Computed values

Calculations on Br at a vacancy trap on the N sublattice of cubic hafnium nitride in Fm-3m (Br coordinated by 6 Hf and 12 N) with DFT-r2SCAN yield a shortest bromine-hafnium distance of 2.53 Å, a shortest bromine-nitrogen distance of 3.20 Å and an off-centre distance of bromine from the closest ideal nitrogen site (vacated) of 0.00 Å.